Calculated properties

formula, theory, static εr, expt.
monoclinic AlNbO4, r2SCAN meta-GGA, 12.4, "static permittivity 12 (ceramic, at microwave frequency)"